Simulation summary

crystal  space group  method  theoretical least direct gap by G0W0 with spin-orbit coupling [eV]  theoretical excess of the least direct gap over the band gap by G0W0 with spin-orbit coupling [eV]
KAlTe₂  I4̄2d, no. 122  G₀W₀@r2SCAN (with r2SCAN's spin-orbit coupling added)  3.47  0.00
Sr₄SiTeSe  Cc, no. 9  G₀W₀@r2SCAN (with r2SCAN's spin-orbit coupling added)  1.83  0.00
tetragonal LaVO4  I41/amd  G₀W₀@r2SCAN (with r2SCAN's spin-orbit coupling added)  5.26  0.05
GaSb₂S₄Cl  P2₁/m, no. 11  G₀W₀@r2SCAN (with r2SCAN's spin-orbit coupling added)  2.75  0.13
Na₂Ba₂HgPo₂Te  R3̄m, no. 166  G₀W₀@r2SCAN (with r2SCAN's spin-orbit coupling added)  1.91  0.10
monoclinic ZrO2  P21/c  G₀W₀@r2SCAN (with r2SCAN's spin-orbit coupling added)  5.62  0.05
Zn₂InSbTe₂  Imm2, no. 44  G₀W₀@r2SCAN (with r2SCAN's spin-orbit coupling added)  1.33  0.00
SbO(SO₄)F  P2₁/c, no. 14  G₀W₀@r2SCAN (with r2SCAN's spin-orbit coupling added)  4.85  0.01